Within r²SCAN, Ta-site Ir in amorphous Ta2N (averaged over the different sites) (remark: not checked against measurements; a learned potential made the glass) is found to have a substitution energy (against bulk Ir and bulk Ta) of 1.33 eV.

dissociation of adsorbed cyclo[CH(CH3)CH2CH2CH2CH2] into cyclo[C(CH3)CH2CH2CH2CH2]* and H* on Al/Sc-terminated Al3Sc(111) was studied in r²SCAN+rVV10//rev-vdW-DF2 (remark: not checked against measurements), where its reaction energy (each species adsorbed separately) equals 0.37 eV.

Within CCSD(T)//ωB97X-D3(BJ), the vapor-phase elimination of atomic Cl from BOCl to give BO (remark: not checked against measurements) is found to have a bond dissociation energy at 0 K of 5.07 eV.

Within transition-state theory on optB88-vdW//r²SCAN+rVV10, the reaction Ru(EtCp)(NC4H4) → Ru(EtCp)* + NC4H4* (Ru(EtCp)(NC4H4) = (ethylcyclopentadienyl)(pyrrolyl)ruthenium) at a full inhibitor layer of acetic acid (bound by AcOH → C2H3O2* + ½ H2; 7.6 per nm²), less one molecule per cell, on clean Ru(0001) surface (1.57 nm² surface unit cell, gas-phase pressure of 10 Pa) (remark: not checked against measurements; a surface atom is drawn up, over an unknown barrier; an inhibitor lifts off the surface, over an unknown barrier; from a constrained structure, not a true saddle; includes a rearrangement of the surface; the final products' energy is unknown; the inhibitors move aside, over an unknown barrier; with estimated vibrations) is found to have a log10 of the net rate per site in s⁻¹, ignoring competing reactions (150 °C) of -76.1, a log10 of the net rate per site in s⁻¹, ignoring competing reactions (250 °C) of -61.8 and a log10 of the net rate per site in s⁻¹, ignoring competing reactions (350 °C) of -52.0.

Within PBE0-D3(BJ)//ωB97X-D3(BJ), the gas-phase dissociative electron attachment e⁻ + Ti(NEtMe)2 → Ti(NEtMe)⁻ + NEtMe (remark: not checked against measurements) is found to have a thermochemical threshold energy at 0 K of 2.90 eV.

Within ωB97M-V//ωB97X-D3(BJ), the gas-phase dissociative ionization e⁻ + BCl2(dmp) → BCl2⁺ + dmp + 2 e⁻ (dmp: 3-dimethylaminopropyl) (remark: not checked against measurements) is found to have a thermochemical threshold energy at 0 K of 12.71 eV.

Within ωB97M-V/SMD//B3LYP-D4, the aqueous SiH(SiH3)2-H + OH⁻ reaction (Si-H cleavage, Si cluster model) (4 added explicit waters, c(etchant) = 1 mol/L, along the associative path) (remark: this method missed its lab check) is found to have an electronic energy of the product complex relative to the separated reactants of -87.6 kJ/mol.

Within HISS, Cd on Hf's site in monoclinic HfO2 (space group P21/c) (net spin 0 μB at charge 0 and 1 μB at charge -1) (remark: a lower electronic state was found; one charge is never the lowest (negative U); one vibration describes it poorly; the host also self-traps holes; from an extrapolated curve; such barriers missed their lab check, and real ones can be far lower) is found to have a Marcus capture barrier (hole capture at charge -1) of 0.23 eV.

Within r²SCAN, a Ru_Cd center in hawleyite (cadmium sulfide) is found to have a distance from the Ru atom to its nearest neighbour, S (charge +1) of 2.30 Å and a displacement of the Ru atom from the lattice site (charge +1) of 0.09 Å.

The reaction Cl* + AsH3 → AsH2* + HCl on Si0.5Ge0.5(100)-2×1 surface with one chlorine atom bonded to each end of every dimer (simulation cell cross-section 1.22 nm²) was studied in HSE06-D3(BJ)//r²SCAN+rVV10 (remark: r2SCAN+rVV10 missed its lab check on barriers; one random arrangement of the alloy), where its activation barrier (from the adsorbed state) equals 0.89 eV and its transition-state energy (relative to the separated reactants) equals 0.69 eV.

A C atom (bonded to H, 2 C and Ru; one of 4 alike) of intact adsorbed tricarbonyl(1,3-cyclohexadiene)ruthenium on clean (100)-oriented TiN surface (coverage 0.86 × 10¹⁴ cm⁻²) was studied in RPBE ΔSCF on r²SCAN+rVV10 geometries (remark: its lab check passed, but had no case like this; the hole is probably overscreened in this small cell; a charge-transfer final state, so the main line may lie higher), where its core-level C 1s binding energy (from the Fermi level, calibrated to one measured line) equals 284.70 eV.

Within optB88-vdW//rev-vdW-DF2, the reaction SiBr2I* → SiBr2* + I* on Si-terminated tetragonal WSi2(112) (remark: the same calculation in rev-vdW-DF2 missed its lab check) is found to have an activation barrier from the adsorbed reactant of 0.21 eV.